Computed values

r²SCAN gives ZrPt2 in Pnma a nearest neighbours (Zr–Pt) of 2.79 Å.
r2SCAN+U gives U2CsO6 in P-1 a nearest neighbours (U–O) of 1.93 Å and a nearest neighbours (Cs–O) of 3.08 Å.
r2SCAN+rVV10 predicts that Ta3Rb2Cl9 in C2/m has a nearest neighbours (Ta–Cl) of 2.46 Å and a nearest neighbours (Rb–Cl) of 3.13 Å.
r²SCAN gives AuPd2Mn in P4/mmm a nearest neighbours (Mn–Pd) of 2.78 Å and a nearest neighbours (Pd–Au) of 2.78 Å.
r²SCAN predicts that GaFe8Hf3 in R3m has a nearest neighbours (Fe–Fe) of 2.44 Å, a nearest neighbours (Fe–Ga) of 2.82 Å and a nearest neighbours (Hf–Fe) of 2.82 Å.
r²SCAN gives ReZnRa2O6 in Fm-3m a nearest neighbours (Re–O) of 1.94 Å, a nearest neighbours (Zn–O) of 2.17 Å and a nearest neighbours (Ra–O) of 2.91 Å.
r²SCAN gives Ga4IrSr in Cmcm a nearest neighbours (Ir–Ga) of 2.46 Å, a nearest neighbours (Ga–Ga) of 2.67 Å and a nearest neighbours (Sr–Ga) of 3.09 Å.
r²SCAN gives WErC2 in Pnma a nearest neighbours (W–C) of 2.01 Å and a nearest neighbours (Er–C) of 2.43 Å.
r²SCAN predicts that Ni5Y2Si3 in Ibam has a nearest neighbours (Ni–Si) of 2.27 Å and a nearest neighbours (Y–Si) of 2.98 Å.
r2SCAN+rVV10 gives BiPbFr in Imm2 a nearest neighbours (Bi–Bi) of 3.04 Å, a nearest neighbours (Pb–Bi) of 3.11 Å, a nearest neighbours (Fr–Pb) of 4.13 Å and a nearest neighbours (Fr–Bi) of 4.18 Å.
r2SCAN+rVV10 gives C22H16Cd2N6O8 in P-1 a nearest neighbours (C–H) of 1.08 Å, a nearest neighbours (C–O) of 1.25 Å, a nearest neighbours (C–N) of 1.32 Å, a nearest neighbours (C–C) of 1.38 Å and a nearest neighbours (Cd–O) of 2.24 Å.
r²SCAN predicts that CeKRbF6 in P-31c has a nearest neighbours (Ce–F) of 2.17 Å, a nearest neighbours (K–F) of 2.66 Å and a nearest neighbours (Rb–F) of 2.83 Å.
r2SCAN+rVV10 gives ZrTb2Rb2S6 in C2/m a nearest neighbours (Zr–S) of 2.59 Å, a nearest neighbours (Tb–S) of 2.74 Å and a nearest neighbours (Rb–S) of 3.29 Å.
r2SCAN+rVV10 predicts that ammonium hexachlorostannate ((NH4)2SnCl6) in Fm-3m has a nearest neighbours (N–H) of 1.03 Å and a nearest neighbours (Sn–Cl) of 2.44 Å.
r²SCAN predicts that UScCa2S6 in P2_1/c has a nearest neighbours (Sc–S) of 2.56 Å, a nearest neighbours (U–S) of 2.59 Å and a nearest neighbours (Ca–S) of 2.84 Å.
r²SCAN predicts that AlZn3Ba2 in Fmmm has a nearest neighbours (Zn–Al) of 2.55 Å and a nearest neighbours (Ba–Zn) of 3.53 Å.
r²SCAN gives GaTi2Ge in P2_1/m a nearest neighbours (Ga–Ge) of 2.54 Å, a nearest neighbours (Ti–Ga) of 2.59 Å and a nearest neighbours (Ti–Ge) of 2.61 Å.
r2SCAN+U predicts that MnCrTi3P6O24 in P1 has a nearest neighbours (P–O) of 1.51 Å, a nearest neighbours (Cr–O) of 1.84 Å, a nearest neighbours (Ti–O) of 1.86 Å and a nearest neighbours (Mn–O) of 2.20 Å.
r²SCAN predicts that Y6GeSi2Se3 in C2/m has a nearest neighbours (Y–Si) of 2.86 Å, a nearest neighbours (Y–Ge) of 2.87 Å and a nearest neighbours (Y–Se) of 2.98 Å.
r²SCAN predicts that Y4AuSeS2 in P2/m has a nearest neighbours (Y–S) of 2.79 Å, a nearest neighbours (Y–Au) of 2.87 Å and a nearest neighbours (Y–Se) of 2.90 Å.
r²SCAN gives BiSn3Mg4Sr2 in P-4m2 a nearest neighbours (Mg–Sn) of 2.74 Å, a nearest neighbours (Mg–Bi) of 2.93 Å and a nearest neighbours (Sr–Mg) of 3.73 Å.
r²SCAN gives Co4MnTi3 in R-3m a nearest neighbours (Ti–Co) of 2.52 Å and a nearest neighbours (Mn–Co) of 2.57 Å.
r²SCAN gives V4CrRh in Cmmm a nearest neighbours (V–V) of 2.55 Å, a nearest neighbours (V–Cr) of 2.56 Å and a nearest neighbours (V–Rh) of 2.56 Å.
r²SCAN predicts that Zn10Co2Y in Fmmm has a nearest neighbours (Co–Co) of 2.45 Å, a nearest neighbours (Zn–Zn) of 2.45 Å, a nearest neighbours (Co–Zn) of 2.48 Å and a nearest neighbours (Y–Zn) of 3.07 Å.